Calculated properties

With PBEsol+DMFT at 600 K, we obtain for Cs2Mn3Te4 in Ibam (double counting: following, kelvin: 600) a magnetic ions' share of the states at the poorer edge of that gap of 21 %.
With PBEsol+DMFT at 600 K, we obtain for Ca2SnVO6 in P21/c (double counting: following, kelvin: 600) a magnetic ions' share of the states at the poorer edge of that gap of 80 %.
With PBEsol+DMFT at 600 K, we obtain for Rb2MnBr4 in I4/mmm, #139 a magnetic ions' share of the states at the poorer edge of that gap of 0.0 %.
Calculations on LiCr3O8 in C2/m, #12 (double counting: following, kelvin: 600) with PBEsol+DMFT at 600 K yield a magnetic ions' share of the states at the poorer edge of that gap of 11 %.
With PBEsol+DMFT at 600 K, we obtain for La2MnGaO6 in P21/c, #14 (double counting: following, kelvin: 600) a magnetic ions' share of the states at the poorer edge of that gap of 65 %.
With PBEsol+DMFT at 600 K, we obtain for MnAs2O4 in P42/mbc, #135 a magnetic ions' share of the states at the poorer edge of that gap of 1 %.
Calculations on Sr2MnTiO6 in Fm-3m, #225 (double counting: following, kelvin: 600) with PBEsol+DMFT at 600 K yield a magnetic ions' share of the states at the poorer edge of that gap of 58 %.
Calculations on CoTcCl6 in P2/m, #10 (double counting: following, kelvin: 600) with PBEsol+DMFT at 600 K yield a magnetic ions' share of the states at the poorer edge of that gap of 35 %.